AlSiP (#8) / r2SCAN / static dielectric constant ε0 10.5
RhAl₃ (#223) / LDA / formation energy -0.60 eV atom⁻¹
HfZr₂ (#191) / SOGGA / mean atomic volume 21.7 Å³ per atom
Mg₄LaY (#216), -4.5% biaxial strain parallel to (110) / MS-PBEl / mean atomic volume 26.0 Å³ per atom